First-principles data

Ag₂HgSnTeS₃ in Cm, n-type conduction by r²SCAN + SOC (remark: The undoped crystal's own electrons and holes change the coefficient by 10 μV/K or more up to 10¹⁸ per cm³ at 300 K, up to 10¹⁹ at 600 K and up to 10¹⁹ at 900 K, and the second set's often at heavier doping and lower temperature too. Those values hang on the gap, and on giving electrons and holes the same relaxation time. r2SCAN usually makes a gap too narrow. HSE06 gives these bands a gap of 0.66 eV) -> maximum PF/τ at 300 K 0.94 ×10¹⁰ W/(m K² s), maximum PF/τ at 600 K 3.3 ×10¹⁰ W/(m K² s), maximum PF/τ at 900 K 8.5 ×10¹⁰ W/(m K² s)
CuNiSbS3 in P212121, electrons by r²SCAN + SOC (remark: The undoped crystal's own electrons and holes change the coefficient by 10 μV/K or more up to 10¹⁹ per cm³ at 600 K and up to 10²⁰ at 900 K, and the second set's often at heavier doping and lower temperature too. Those values, of which some even have their sign reversed, hang on the gap, and on giving electrons and holes the same relaxation time. r2SCAN usually makes a gap too narrow. HSE06 gives these bands a gap of 1.39 eV) -> thermoelectric power at 300 K and a carrier density of 1e+18 cm⁻³ -548 uV/K, thermoelectric power at 300 K and a carrier density of 1e+19 cm⁻³ -355 uV/K, thermoelectric power at 300 K and a carrier density of 1e+20 cm⁻³ -197 uV/K, thermoelectric power at 300 K and a carrier density of 1e+21 cm⁻³ -90 uV/K
Ba₄HfRu₃O₁₂ in R3̄m by r²SCAN -> 298 K rms displacement ⟨u_c²⟩^(1/2) of barium atoms 0.100 angstrom, u_rms,⊥c(Ba, 298 K) 0.086 angstrom, 298 K rms displacement ⟨u_c²⟩^(1/2) of hafnium atoms 0.058 angstrom, u_rms,⊥c(Hf, 298 K) 0.060 angstrom, 298 K rms displacement ⟨u_c²⟩^(1/2) of ruthenium atoms 0.056 angstrom, u_rms,⊥c(Ru, 298 K) 0.062 angstrom
KPt2S3 in R-3m by r²SCAN -> εs 10.6
C16H14K2N6O5 in C2 by r²SCAN+rVV10 and r²SCAN -> single-crystal elastic constant C46 1.5 GPa
weberite-type Ho₃TaO₇ by r²SCAN -> refractive index for light polarized along the a axis 2.065, refractive index for light polarized along the b axis 2.067, refractive index nc (E ∥ c) 2.022
RhPtZn₂ in Fm3̄m by r²SCAN -> unscreened plasma energy ħω_pl 6.0 eV, root mean square electron velocity on the Fermi surface 0.80 ×10⁶ m/s, D(EF) including both spins 0.30 per eV per atom, EPC constant λ 0.10, transport electron-phonon coupling constant 0.11, energy below which phonons contribute 50% of the transport coupling constant λtr 14 meV
CuTe₂ in Pa3̄ by r²SCAN -> density of states at the Fermi energy including spin-orbit interaction 0.60 per eV per atom
cubic KY₃F₁₀ by r²SCAN -> εs 9.4
Li₂PtGa in F4̄3m by r²SCAN -> largest phonon frequency in the Brillouin zone 445 1/cm, average phonon wavenumber 239 1/cm, Debye temperature θD from the average phonon frequency 459 K, maximum phonon gap 121 1/cm, zero-point energy (ZPE) 44.5 meV per atom, gravimetric heat capacity at constant volume (298 K) 0.313 kJ/(kg K)
BaSnTeO₆ in P312, evaluated at temperature T = 600 K by r²SCAN -> κ_lat 3.3 W m⁻¹ K⁻¹, κ_lat without phonon-isotope scattering 3.3 W m⁻¹ K⁻¹, lattice thermal conductivity at a grain size of 100 nm 2.7 W m⁻¹ K⁻¹, lattice heat diffusivity 1.4 mm²/s, heat capacity at constant volume (Cv) 2.40 MJ/(m³ K), heat-capacity-weighted anharmonic phonon linewidth as a percentage of frequency 2.4
Sm₂OSeF₂ in P6₃/m, evaluated at temperature T = 300 K by r²SCAN -> median vg of heat-carrying phonons along the direction of lowest κ 1.5 km/s, median τ of heat-carrying phonons along the direction of lowest κ 26 ps